DFT results

GGA-PBEsol predicts that gallium arsenide (F-43m) ([111] tensile test at a constant confining pressure of 4 GPa, other stresses relaxed, stress and strain measured from the hydrostatically compressed state) has a tensile stress (true) at 15% extension of 16.5 GPa, a tensile stress (true) at 17.5% extension of 17.4 GPa, a tensile stress (true) at 20% extension of 17.6 GPa, a tensile stress (true) at 21.2% extension of 17.5 GPa and a tensile stress (true) at 22.5% extension of 17.0 GPa.
r²SCAN predicts that tungsten (Im-3m) (stretched along [211], otherwise unconstrained) has a tensile stress (true) at 15% extension of 32.0 GPa, a tensile stress (true) at 16.2% extension of 32.1 GPa, a tensile stress (true) at 17.5% extension of 32.0 GPa, a tensile stress (true) at 18.8% extension of 31.1 GPa and a tensile stress (true) at 20% extension of 27.5 GPa.
r²SCAN gives aluminum nitride (P63mc) (wurtzite, uniaxial tension along [10-11], all other stress components relaxed) a tensile stress (true) at 1% extension of 3.16 GPa, a tensile stress (true) at 2.5% extension of 7.89 GPa, a tensile stress (true) at 5% extension of 15.6 GPa, a tensile stress (true) at 7.5% extension of 23.0 GPa, a tensile stress (true) at 10% extension of 29.7 GPa and a tensile stress (true) at 12.5% extension of 35.7 GPa.
r²SCAN gives tantalum (Im-3m) (under uniaxial strain perpendicular to (111), in-plane lattice parameters fixed) (remark: past the first instability in r2SCAN) a tensile stress (true) at 27% extension of 33.6 GPa, a tensile stress (true) at 30% extension of 34.8 GPa, a tensile stress (true) at 33% extension of 35.6 GPa, a tensile stress (true) at 36% extension of 36.2 GPa, a tensile stress (true) at 39% extension of 36.6 GPa and a tensile stress (true) at 42% extension of 36.7 GPa.
r²SCAN gives TaN (P-6m2) (WC-type structure, in tension along [2-1-10], other stresses relaxed) a tensile stress (true) at 1% extension of 5.75 GPa, a tensile stress (true) at 2.5% extension of 14.0 GPa, a tensile stress (true) at 5% extension of 26.5 GPa, a tensile stress (true) at 7.5% extension of 36.8 GPa, a tensile stress (true) at 10% extension of 45.5 GPa and a tensile stress (true) at 12.5% extension of 52.5 GPa.
r²SCAN predicts that molybdenum disilicide (I4/mmm) (C11b structure, [001] tension at a constant hydrostatic pressure of 8 GPa, other stress components relaxed, stress and strain relative to the hydrostatic state) has a tensile stress (true) at 1% extension of 5.39 GPa, a tensile stress (true) at 2.5% extension of 12.7 GPa, a tensile stress (true) at 5% extension of 23.0 GPa, a tensile stress (true) at 7.5% extension of 30.9 GPa and a tensile stress (true) at 10% extension of 36.5 GPa.
RPBE gives copper (Fm-3m) ([100] tensile test at a constant confining pressure of 4 GPa, other stresses relaxed, stress and strain measured from the hydrostatically compressed state) (remark: past the first instability in r2SCAN) a tensile stress (true) at 10% extension of 9.61 GPa, a tensile stress (true) at 12.5% extension of 12.1 GPa, a tensile stress (true) at 15% extension of 14.6 GPa, a tensile stress (true) at 17.5% extension of 16.9 GPa, a tensile stress (true) at 20% extension of 19.0 GPa and a tensile stress (true) at 22.5% extension of 20.8 GPa.
r²SCAN predicts that Ga2O3 (C2/m) (β-gallia-type structure, axes b < c < a, β = 104°, in tension along [10-1], other stresses relaxed) (remark: past the first instability in r2SCAN) has a tensile stress (true) at 10% extension of 15.5 GPa, a tensile stress (true) at 10.6% extension of 15.1 GPa, a tensile stress (true) at 11.2% extension of 13.8 GPa and a tensile stress (true) at 12.5% extension of 10.4 GPa.